According to HSE06 hybrid DFT, tetragonal Cu2MgGeTe4 (space group I-4) has a theoretical min. direct gap of 0.967 eV and a directionally averaged hole effective mass (harmonic mean) of 0.223 m_0.
According to PET-OMat-S (machine-learned potential), orthorhombic La2Cu2In (space group Immm) has a VRH shear modulus G of 19.95 GPa, a modulus of elasticity (Hill average) of 53.18 GPa, a VRH Poisson's ratio of 0.333, a polycrystalline longitudinal elastic wave velocity v_l of 3.327 km s⁻¹, a transverse elastic wave velocity in the polycrystal of 1.665 km s⁻¹ and a θ_D from elastic constants of 192.8 K.
According to HSE06 hybrid DFT, monoclinic Sc3BiSeTe5 (space group Cm) (+1% biaxial strain parallel to (100)) has a theoretical min. direct gap of 1.380 eV.
Experiment gives Fe2O3 (R-3c) a saturation moment per atom of 0.002 μB (α (hematite), in a saturating field, along perpendicular to [111], weak ferromagnetic moment of canted antiferromagnet). According to LAK, rhombohedral Fe2O3 (space group R-3c) (remark: doubtful: the result may owe much to the strain of another method's geometry) has a total magnetic moment per atom of 1.96 μB per atom.
Experiment gives unstrained Cs2AgBiCl6 (elpasolite (double perovskite), Fm-3m) a band gap of 2.77 eV (powder, indirect). According to PBE0, Cs2AgBiCl6 double perovskite (-2.4% biaxial strain parallel to (001)) has a theoretical energy band gap of 3.35 eV.
At the r²SCAN+SOC level, SrCaAu2Zn (space group Imm2) (+1% uniaxial strain along [001]) shows an atomic volume of 24.4 Å^3/atom.
At the GGA-PBEsol level, monoclinic K2LaYO4 (space group P2/m) shows a min. optical phonon freq. at Γ (imag. as negative) of 86.71 cm-1, an average electronic part of the relative permittivity of 3.704 and an isotropically averaged refractive index n(λ → ∞) of 1.925.
According to GGA-PBEsol, tetragonal TaFePtPd (space group I-4m2) has a min. optical phonon freq. at Γ (imag. as negative) of 120.2 cm-1.